DFT results

the sixth transition state in the aqueous cleavage of the Si-N bond of Si(NH2)3-N(SiH3)2 (a cluster model of silicon nitride) by water (helped by H3PO4), 3 further explicit waters, etchant at 1 mol/L, associative path; at this point: Si-N breaks
functional: ωB97M-V/SMD//B3LYP-D4
Wiberg bond index of the Si–N bond to the leaving group: 0.14
IAO charge on the central Si atom: 1.78 e
IAO atomic charge on the departing N atom: -1.16 e

the gas-phase reaction WCl4 → WCl3 + Cl
functional: r2SCAN-D4//PBE0-D3(BJ)
bond dissociation enthalpy, ΔH_298: 385.8 kJ mol⁻¹

gaseous ZrF3(C2H4), name: (ethylene)trifluorozirconium
functional: ωB97M-V//ωB97X-D3(BJ)
remark: not checked against measurements
electron affinity E(optimized neutral) − E(optimized anion): 1.89 eV

a-Al2O3 functionalized with OH at 7.2 groups/nm², Mo atom (bonded to 6 F, and to O of the surface) of intact adsorbed MoF6, areal coverage of 0.90 per square nanometer
functional: HSE06 ΔSCF on r2SCAN+rVV10 geometries
remark: its lab check passed, but had no case like this; one small patch, and a learned potential made the glass; the surface is metastable, as it has a lower form; includes a rearrangement of the slab; its calibration, in a metal, may not carry over; at best metastable, as a reacted form is lower; a bond of the surface opens; less sure, as electrons probably drifted into a level that the hole pulls down; functionals disagree widely; less sure for a transition metal in a compound
Mo 3d5/2 XPS binding energy referred to the vacuum level of the surface before adsorption and calibrated to a single measured peak: 240.85 eV

polar orthorhombic ZrO2 (space group Pca2₁), (001) film, biaxial in-plane strain of -1%
functional: HSE06 on r2SCAN+rVV10 geometries
remark: not checked against measurements
computed bandgap: 5.51 eV

periclase (MgO), chromium at an interstitial site (Cr_i)
functional: HSE06
remark: a lower state may be missing; the guest may have taken a host atom's site; this method missed its lab check on levels
free-to-bound emission linewidth at room temperature (electron capture in charge state +3): 0.93 eV

gaseous SiHF2Cl, name: chlorodifluorosilane
functional: PBE0-D3(BJ)//ωB97X-D3(BJ)
remark: this method's mean absolute error is over its lab check's limit; the ion is at best metastable
electron affinity E(optimized neutral) − E(optimized anion): -0.03 eV

isolated system of one neutral fluorine atom and one neutral strontium atom, lowest state found, referenced to the free atoms
functional: scalar-relativistic PBE0
remark: not checked against measurements
interaction energy at a separation of 1 Å: 49.47 eV
interaction energy at a separation of 1.1 Å: 29.79 eV
interaction energy at a separation of 1.2 Å: 17.56 eV
interaction energy at a separation of 1.3 Å: 9.508 eV
interaction energy at a separation of 1.4 Å: 4.019 eV
interaction energy at a separation of 1.5 Å: 0.272 eV

zircon-type HfSiO4, vacancy–hydrogen defect pair (V_O–H_i), charge 0, spin 1/2, about Cs symmetry, nucleus: Si with 4 O at 1.62 Å, 7.27 Å from the atom with the most spin
functional: PBEsol on HSE06 geometries
remark: this charge is never the stable one; the isotropic part lacks core polarization
isotropic hyperfine constant a(²⁹Si): -18.1 MHz
²⁹Si dipolar hyperfine coupling T (A∥ = a_iso + 2T): -0.86 MHz

Ir (Fm-3m, #225), free-standing (111) slab, 0.89 nm thick,, 4-atomic-layer-thick film
functional: PBEsol + non-self-consistent spin-orbit coupling on rescaled r2SCAN geometries
N(EF): 0.909 states/(eV atom)

In0.5Ga0.5P (110) surface, otherwise clean, reaction CH3* + H* → CH4(g) (recombinative desorption) at two bonded surface atoms (Ga-CH3 and P-H), 1.36 nm² simulation cell
functional: HSE06-D3(BJ)//r2SCAN+rVV10
remark: r2SCAN+rVV10 missed its lab check on barriers; a higher saddle may lie on the way; one random arrangement of the alloy
activation barrier: 1.84 eV
reverse barrier from the adsorbed products: 1.91 eV

a-Si4O5N2, one He atom, one amorphous cell, at its Si6N3O3 ring bottleneck, nearest atom 2.04 Å from the center in the gas-free matrix, minimum penetrant–matrix distance He–O 2.27 Å
functional: r2SCAN+rVV10
remark: a learned potential made the glass
hop distance over the barrier: 4.3 Å
largest net host-atom displacement for the hop across the barrier: 0.2 Å
migration energy Em for that individual jump from its shallower side, computed with coarser settings: 0.12 eV
single-hop migration barrier from the deeper site (coarser settings): 0.31 eV

H2 adsorbed on O-precovered Ru(0001) with 11.8 O atoms per nm², periodic surface cell of 1.02 square nanometres
functional: rev-vdW-DF2
remark: this method missed its lab check on clean surfaces; a stray imaginary mode, so a lower structure may lie near; it may split as it lands; it binds differently on the clean surface
E_ads − E_ads(clean surface), positive if weaker: 0.45 eV

bare (111)-oriented copper surface, P atom (in Cl2OP; bonded to O and 2 Cl, and to Cu of the surface) of reacted POCl3 (split into Cl2OP (on Cu) and Cl (on Cu)), areal coverage of 1.14 per square nanometer
functional: RPBE ΔSCF on r2SCAN+rVV10 geometries
remark: its lab check passed, but had no case like this; other products may be lower
P 2p3/2 BE (vs. EF, one-point calibration to experiment): 131.72 eV

hydrogenated amorphous silicon carbonitride (SiCN:H) with 39% H (modelled as Si36N22C28H54), reaction Si-H + HBr → Si-Br + H2 of one molecule with one Si-H bond, at one 1.5 Å bond picked as typical, with the attacked Si bonded to 1 H, 1 N and 2 C, and the leaving H to 1 Si
functional: r2SCAN+rVV10
remark: barely checked against measurements; the glass is a bond-switching model; probably about 0.2 eV too low, to judge by coupled cluster on molecules
barrier height ΔE‡ relative to the infinitely separated molecule and glass: 0.71 eV
Ea (from the molecule's lowest state next to the bond): 1.22 eV

one Al atom on a substrate-free GaSe single layer with an isolated Se vacancy in the uppermost Se plane
functional: HSE06+rVV10 on r2SCAN+rVV10 geometries
remark: not checked against measurements; may not be converged; a lower state that displaces an atom of the sheet isn't counted
activation energy for penetration of the sheet from its lowest-energy site: 2.54 eV

silver at the commensurate interface between Cu(111) and the Ta-terminated (0001) surface of trigonal Ta2N, on the most open Cu position, 1 solute per 0.72 nm², 13:9 surface-cell ratio, 13.9° in-plane rotation, Ta2N under -1.2% and -1.2% strain
functional: r2SCAN
remark: not checked against measurements; an idealized interface, with no sites tried inside the Ta2N
impurity segregation energy with respect to the substitutional position in bulk Cu (negative = attractive): 0.16 eV

electron-induced heterolytic cleavage RhOI → RhO⁺ + I⁻ in the gas phase
functional: PBE0-D3(BJ)//ωB97X-D3(BJ)
remark: not checked against measurements
Eth (thermochemical, 0 K): 8.10 eV

W (110), bare, reaction C11H19O2* + H2O → Hthd + OH* at a full inhibitor layer of 2,2,6,6-tetramethyl-3,5-heptanedione (enol) (bound by Hthd → C11H19O2* + ½ H2; 1.3 per nm²), 1.48 nm² periodic slab model
functional: r2SCAN+rVV10
Bader charge on the reacting H atom in the transition state: 0.64 e

interstitial H near the interface of GeO2 on Ge(001), 4.2 Å into the Ge from interface 1, bonded to 2 Ge at charge +1, bonded to 1 Ge at charge -1
functional: HSE06
remark: one site in one model
net spin moment of the cell at charge +1: 0.00 Bohr magnetons
nearest-neighbor distance of the H atom, to Ge, charge state +1: 1.664 Å
IAO partial charge on H (charge state +1): -0.10 e

Ge (Fd-3m, #227), N_Ge at the ISF on the (111) plane, defect charge 0, associated carrier present (high-doping regime), vs. its site in the bulk
functional: r2SCAN (VASP)
remark: not checked against measurements
relative energy of the site with local hexagonal stacking at a distance of 0.4 Å from the middle of the fault: -0.049 eV
relative energy of the site with local hexagonal stacking at a distance of 2.9 Å from the middle of the fault: 0.019 eV
site energy at 3.7 Å from the fault center (cubic stacking): -0.046 eV
site energy at 10.3 Å from the fault center (cubic stacking): 0.001 eV

N/AlN(10-10) (single adatom, bare surface)
functional: r2SCAN+rVV10
remark: this method missed its lab check on barriers; assumes that the spin changes freely along the path
adatom migration barrier for hopping in the most favorable direction: 1.651 eV

gas-phase ion-pair formation e⁻ + Mo(NMe2)4 → Mo(NMe2)3⁺ + NMe2⁻ + e⁻
functional: r2SCAN-D4//ωB97X-D3(BJ)
remark: not checked against measurements; a ground state's spin is unsure
Eth (thermochemical, 0 K): 7.80 eV

wurtzite GaN with Y on 16.7% of the cation sites, (0001) film at +2% biaxial strain, one quasi-random Ga40Y8N48 cell, lowest unconstrained path found for polarization reversal in 48 formula units
functional: r2SCAN
remark: not checked against measurements
energy barrier for polarization reversal: 77.0 meV per formula unit